Simulation summary

Formula, Symmetry, Method, Result
hexagonal palladium indium phosphide Pd6In2P, P-62m, r2SCAN, Pd 4d electron count per atom (filled states) 9.3; mean energy of the filled palladium 4d states measured from the Fermi level -2.93 eV; In 5s electron count per atom (filled states) 1.1; mean energy of the filled indium 5s states measured from the Fermi level -6.17 eV; In 5p electron count per atom (filled states) 2.0; mean energy of the filled indium 5p states measured from the Fermi level -3.27 eV
monoclinic cesium silver neptunium telluride Cs2Ag2NpTe4, C2/m, r2SCAN+rVV10, Cs 5p electron count per atom (filled states) 6.0; occupied Cs 5p band centre relative to the VBM -8.86 eV; Ag 4d electron count per atom (filled states) 9.9; occupied Ag 4d band centre relative to the VBM -4.00 eV; Np 6d electron count per atom (filled states) 2.3; Np 5f electron count per atom (filled states) 4.0